Calculated properties

- diffusion of the pair of substitutional Cl and a vacancy on Ru sites along the coincidence interface of RuAl(110) with Ti-terminated TiN(111), lattices matched 13:21 by surface cells, in-plane rotation 11.3°, TiN lattice strained to fit by 1.7% and -1.2%: r2SCAN (remark: this method missed its lab check; an idealized interface) segregation energy from the same defect in bulk RuAl (negative if bound) -2.10 eV